Computed values

Q: What does DFT-r2SCAN give for gallium oxide (C2/m, #12) (β-Ga2O3 structure, b < c < a, β = 104°, (100)[00-1] shear, other stress components relaxed)?
A: The relative volume change at 1.4% shear strain is 0.0 %, the relative volume change at 3.5% shear strain is 0.1 %, the relative volume change at 7% shear strain is 0.1 %, the relative volume change at 10.5% shear strain is 0.2 %, the relative volume change at 14% shear strain is 0.3 % and the relative volume change at 17.5% shear strain is 0.5 %.

Task: estimate the HSE06 ΔSCF on r²SCAN+rVV10 geometries result for a surface O atom (bonded to 3 Zn, and to Si of the adsorbate; 1.5 Å below the adsorbate-free surface's top heavy atom) beside intact adsorbed SiH2I2 on bare amorphous InGaZnO4 (coverage 0.86 per nm²) (remark: its lab check passed, but had no case like this; one small patch, and a learned potential made the glass; at best metastable, as a reacted form is lower).
Answer: BE(O 1s) relative to E_vac of the surface prior to adsorption (single-line experimental calibration) 537.65 eV and O 1s binding energy shift relative to the substrate peak 1.60 eV

Q: What does DFT-HSE06 give for F interstitial in amorphous In-Ga-O (In:Ga = 1:2) (fluoride site at q = -1, bond lengths F–Ga 2.01 Å, F–In 2.21 and 2.30 Å, Fermi level at the CBM, relative to ½F2) (remark: a learned potential made the glass; not checked against measurements; one site in one model; includes a lasting rearrangement of the glass)?
A: The defect formation energy E^f[X^q] for q = -1 is -3.39 eV.

Q: What does RPBE//r²SCAN+rVV10 give for the reaction Sb2(g) → Sb2* (adsorption of a growth species) on clean Si(001)-(2×1) with its surface layer replaced by Ge (surface supercell of 2.36 nm²) (remark: not checked against measurements)?
A: The energy change on adsorption ΔE is -2.34 eV.

Q: What does transition-state theory on r²SCAN+rVV10 give for the reaction C4H11OSi* + H2 → SiMe3(OMe) + H* at a full inhibitor layer of methoxytrimethylsilane (bound by SiMe3(OMe) → SiC4H11O* + ½ H2; 2.6 per nm²) on bare Mo(110) (1.54 nm² cell, gas at 10 Pa) (remark: this method missed its lab check on layers' densities and losses)?
A: The kB T² d ln k_des/dT for the gaseous product at 250 °C is 0.82 eV, the log10 of the product desorption prefactor in s⁻¹ (250 °C) is 18.2 and the log10 k in s⁻¹ for the product desorption step at 250 °C is 10.2.

Q: What does detailed balance with unit sticking on RPBE//rev-vdW-DF2 give for SiH3N(CH3)2 adsorbed on Si/Ti-terminated C54-TiSi2(131) (axes a < b < c) (remark: the same calculation in rev-vdW-DF2 missed its lab check on binding energies; some starts fell apart, so it may be short-lived)?
A: The base-10 logarithm of the desorption rate constant in s⁻¹ at 200 °C is 12.0, the base-10 logarithm of the desorption rate constant in s⁻¹ at 300 °C is 13.1 and the base-10 logarithm of the desorption rate constant in s⁻¹ at 400 °C is 13.8.

Q: What does ωB97X-D3(BJ) give for the reaction of IrCl(CO)3 with SiH4 to form Ir(SiH3)(CO)3 and HCl in the gas phase?
A: The molar entropy of the transition structure for elementary step 2 of 2 on the singlet PES relative to the separated reactants (298 K, 1 bar) is -136.9 J/(mol K) and the zero-point vibrational energy (ZPVE) of the transition state relative to the separated reactants for singlet step 2 of 2 is -2.6 kJ mol⁻¹.

Q: What does DFT-r2SCAN give for H_i defect in amorphous In-Ga-Zn oxide, cation ratio In:Ga:Zn = 10:1:1 (q = 0, H–Zn = 1.83 Å, H–In = 2.44 Å, nearest O at 2.24 Å from H) (remark: a learned potential made the glass)?
A: The Bader net charge on hydrogen is -0.13 e.

Task: estimate the HSE06-D3(BJ)//r²SCAN+rVV10 result for the etch step *HfF3 + HF(g) → *HfF3-F + H (on 1 O) (HF splitting its H-F bond; once the site has reacted with 3 HF) on bare amorphous HfO2 (1.19 nm² cell) (remark: not checked against measurements; one patch of a glass that a learned potential made; other bonds change too; the product isn't quite the equation's).
Answer: reaction energy relative to the separated reactants -0.46 eV

Task: estimate the DFT-PBEsol result for polar Pca2₁ ZrO2 containing Pb on 6.25% of cation sites together with compensating O-site vacancies on 3.12% of O sites (cell and ions relaxed to zero stress, single Zr30Pb2O62 SQS cell, single-domain state, 1 along the long axis, 3 along P measured from the fluorite phase) (remark: not checked against measurements).
Answer: piezoelectric coefficient d33 -2.1 pm/V, piezoelectric coefficient d31 -2.5 pm/V, piezoelectric coefficient d32 -4.5 pm/V, piezoelectric coefficient d15 -3.1 pm/V, piezoelectric coefficient d24 9.2 pm/V and thin-film piezoelectric coefficient d33,f along c, substrate-clamped -4.37 pm/V

Task: estimate the transition-state theory on rev-vdW-DF2//r²SCAN+rVV10 result for the reaction [C4H9S]* + HfCp(NMe2)3 → NMe2* + [C4H9S]Hf(C5H5)(NMe2)2* (HfCp(NMe2)3 = (cyclopentadienyl)tris(dimethylamido)hafnium) at a full inhibitor layer of diethyl sulfide (bound by Et2S → C4H9S* + ½ H2; 2.7 per nm²) on clean Cu(111) (supercell area 1.48 nm², p_gas = 10 Pa) (remark: not checked against measurements; an unconfirmed saddle; with estimated vibrations).
Answer: base-10 logarithm of the unimolecular rate constant from the adsorbed state in s⁻¹ at 250 °C -7.8

Q: What does ωB97X-D3(BJ) give for the gas-phase encounter complex of HF and Si(OCH3)(OSiH3)3 leading to Si(OH)(OSiH3)3 and CH3F (singlet; second reactant: a molecular model of a methoxy group; surface modeled: silica)?
A: The length of the H–F bond that is cleaved in the reaction is 0.95 angstrom, the Mayer bond order (MBO) of the H–F bond cleaved during the reaction is 0.91, the length of the C–O bond that is cleaved in the reaction is 1.43 angstrom, the Mayer bond order (MBO) of the C–O bond cleaved during the reaction is 0.85, the hydrogen–oxygen distance for the bond that the reaction forms is 1.63 angstrom and the H-O MBO (bond formed on reaction) is 0.09.

Q: What does ωB97M-V//ωB97X-D3(BJ) give for the gas-phase dissociation Rh(MeCp)(C2H4)2⁺ → Rh(C2H4)2⁺ + MeCp (remark: not checked against measurements; a ground state's spin is unsure)?
A: The D(0 K) is 3.62 eV.

Q: What does B2GP-PLYP-D3(BJ)//ωB97X-D3(BJ) give for the gas-phase dissociation Ir(Me-amd)(CO) → Ir(CO) + Me-amd (Me-amd: N,N'-dimethylacetamidinato) (remark: not checked against measurements)?
A: The ΔE_diss(0 K) is 3.77 eV.

Task: estimate the r²SCAN+SOC result for α-ZrPt (relaxed using the r2SCAN functional, a the shortest axis and b the longest) (remark: the lattice has imaginary phonons at 295 K in one or more functionals).
Answer: areal ballistic conductance for transport normal to the (111) plane 0.440 ×10¹⁵ S/m²

Q: What does PBE0-D3(BJ)//ωB97X-D3(BJ) give for the gas-phase dissociative electron attachment e⁻ + GeMeF3 → GeMeF2 + F⁻ (remark: not checked against measurements)?
A: The thermodynamic energy threshold E_thr at 0 K is 2.13 eV.

Task: estimate the ωB97X-D3(BJ) result for gaseous ZrCl2(OEt)⁺ (singlet, cation of: dichloro(ethoxo)zirconium).
Answer: Hirshfeld charge of the zirconium atom 1.10 e, q_Hirshfeld per Cl atom -0.07 e and net Hirshfeld charge on the ethoxide ligand 0.05 e

Task: estimate the HSE06 on r²SCAN geometries result for a hydroxyl's O at interstitial H (charge +1) in amorphous gallium-zinc oxide (2:1 Ga:Zn) (remark: such values missed their lab check; a learned potential made the glass; some sites include a lasting rearrangement of the glass).
Answer: average absolute ¹⁷O quadrupole coupling constant C_Q for 6 sites 5.24 MHz, min abs(C_Q) of ¹⁷O over 6 sites 3.39 MHz, unsigned ¹⁷O QCC (C_Q), max. over 6 sites 6.58 MHz and spread (1 s.d.) in the absolute value of the nuclear quadrupole coupling constant C_Q of ¹⁷O among 6 sites 1.22 MHz

Q: What does DFT-PBEsol give for monoclinic ZrO2 of space group P21/c doped with Gd at a 6.25% cation-site fraction and F at a 3.12% anion-site fraction (no applied stress, one SQS realization with cell contents Zr30Gd2O62F2) (remark: not checked against measurements; 4f levels left out)?
A: The calculated band-gap energy (counting any defect levels) is 3.68 eV.

Task: estimate the ωB97M-V without VV10//ωB97X-D3(BJ) result for gaseous SiCl2(NiPr2) (name: dichloro(diisopropylamido)silicon) (remark: not checked against measurements).
Answer: α_iso (static, electronic) 20.7 Å³

Task: estimate the DFT-HSE06 result for substitutional W at the S site in a freestanding 2H-WS2 monolayer under a tensile biaxial strain of 4% (remark: a charge is only barely stable).
Answer: most stable charge state for EF at midgap 0.00 e, most positive thermodynamically stable charge 1 e and lowest accessible stable charge state q -1 e

Task: estimate the DD-r²SCAN + one-dimensional multiphonon theory with HSE06 coupling result for chromium replacing indium in bixbyite indium oxide (6-fold O-coordinated In site, mean distance 2.19 Å, total magnetic moment 1 μB for q = +2 and 2 μB for q = +1) (remark: the host also self-traps holes; from an extrapolated curve; the repulsion is overstated; such values missed their lab check badly, and real capture can be far faster).
Answer: direct multiphonon hole capture cross-section at 300 K, charge state +1 1.6e-21 cm²

Task: estimate the B3LYP-D4/C-PCM result for the first transition state for cleavage of the Si-N bond in the silicon nitride cluster model Si(OH)3-NHSiH3 by aqueous H2PO4⁻ (3 further explicit waters, etchant at 1 mol/L, associative path; at this point: Si-O forms and H transfer).
Answer: r(Si–N_leaving) 1.892 angstrom, imaginary frequency (absolute value) 150 cm⁻¹, forming Si–O bond distance 2.296 angstrom and angle between the forming bond and the leaving-group bond 170 deg

Q: What does rev-vdW-DF2 give for SiH2I2 adsorbed on the Si-terminated (112) surface of tetragonal MoSi2?
A: The longest I–Si bond in the adsorbed species is 2.47 angstrom and the Si–H bond distance in the adsorbate is 1.49 angstrom.

Q: What does TASK on r²SCAN+rVV10 geometries give for hexagonal MoS2 (2H, P63/mmc) with 6.25% Br occupancy of the S site (2.3×10²¹ Br atoms/cm³) (neutral dopants periodically arranged in the layered bulk, cell fixed to the undoped r2SCAN+rVV10 one, spin-orbit interaction omitted) (remark: not checked against measurements; its carriers are neither clearly free nor bound)?
A: The shift of the valence band maximum on doping, referenced to the host atomic cores is -0.036 eV, the spectral weight PKm(k) of the valence band edge state is 97 %, the percentage contribution of bromine to the valence band maximum (VBM) is 0.4 % and the energy of the minority-spin valence band edge relative to the majority-spin edge is 0.048 eV.

Task: estimate the r²SCAN+rVV10 result for the reaction Ru(tmm)(CO)3 → C7H5O3Ru* + H* (by C-H scission; Ru(tmm)(CO)3 = tricarbonyl(trimethylenemethane)ruthenium) at a full inhibitor layer of acetic acid (bound by AcOH → C2H3O2* + ½ H2; 7.6 per nm²), less one molecule per cell, on clean Ru(0001) (supercell area of 1.57 nm²) (remark: not checked against measurements).
Answer: TS energy relative to separated reactants 1.52 eV, energy barrier with respect to the adsorbed state 1.99 eV, ETS(inhibited) − ETS(uninhibited), each at its best site 5.15 eV and final-state energy with products adsorbed, relative to reactants at infinite separation 1.07 eV

Q: What does RPA@PBEsol//r²SCAN+rVV10 give for the reaction HF(g) → HF(surface, split or whole) on clean p(2×2)-reconstructed Si(100) surface with asymmetric (buckled) dimers after uptake of 1.7 HF/nm² (cell area 1.18 nm²) (remark: r2SCAN+rVV10 missed its lab check on metals)?
A: The mean energy change of the reaction on going from zero to this coverage is -2.93 eV.

Q: What does rev-vdW-DF2 give for the formation of SiOC(CH3)(CHC(CH3)(O))* and CH3* from Si(CH3)(OC(CH3)(CHC(CH3)(O)))* on the (0001) surface of cobalt?
A: The C–Si distance in the transition state, breaking bond is 2.59 angstrom, the ν_imag of the transition state (magnitude, slab frozen) is 195 cm⁻¹, the net QTAIM charge on the adsorbate in the transition state is -0.52 e and the zero-point vibrational energy correction to the forward reaction barrier is -0.05 eV.

Q: What does transition-state theory on rev-vdW-DF2//r²SCAN+rVV10 give for the reaction O-H* + hexyne → O-(hexyne·H)* (hexyne = 3-hexyne) on OH-terminated amorphous SiO2 (4.1 OH nm⁻²) (supercell area 1.45 nm², p_gas = 10 Pa) (remark: this method missed its lab check on sticking probabilities; one patch of a glass that a learned potential made; the slab has a lower form)?
A: The base-10 logarithm of the per-site net rate in s⁻¹ at 150 °C, assuming no competing reactions is -8.1, the base-10 logarithm of the per-site net rate in s⁻¹ at 250 °C, assuming no competing reactions is -6.8, the base-10 logarithm of the per-site net rate in s⁻¹ at 350 °C, assuming no competing reactions is -5.9 and the base-10 logarithm of the per-site net rate in s⁻¹ at 450 °C, assuming no competing reactions is -5.4.

Task: estimate the DFT-HSE06 result for charge-compensated Al/Ge co-doped polar orthorhombic ZrO2 (Pca2_1) with Al on 12.5% and Ge on 6.25% of cation sites and vacancies on 3.12% of O sites (cell and ions relaxed to zero stress, single Zr26Al4Ge2O62 SQS cell, single-domain state, 1 along the long axis, 3 along P measured from the fluorite phase) (remark: not checked against measurements; the polar phase is strongly distorted).
Answer: thin-film piezoelectric coefficient d33,f along c, substrate-clamped -7.44 pm/V

Q: What does r²SCAN+rVV10 give for tricarbonyl(trimethylenemethane)ruthenium adsorbed on a full inhibitor layer of butanethiol (bound by BuSH → C4H9* + S* + ½ H2; 2.7 per nm²), less one molecule per cell, on clean W(110) (supercell area of 1.48 nm²) (remark: the inhibitors move aside, over an unknown barrier)?
A: The d_min(Ru_molecule–W_surface) is 2.72 angstrom, the d_min(C_molecule–W_surface) is 1.98 angstrom, the height of the precursor Ru atom above the topmost heavy atom of the undisturbed layer is -2.0 angstrom and the Q_Bader(adsorbate) is -2.58 e.

Q: What does CCSD(T)//PBE0-D3(BJ) give for the gas-phase reaction SiCl3OCH3 → SiHCl3 + HCHO (remark: the same calculation in ωB97M-V missed its lab check on main-group barriers)?
A: The ΔH‡(298 K), single step is 346.4 kJ mol⁻¹.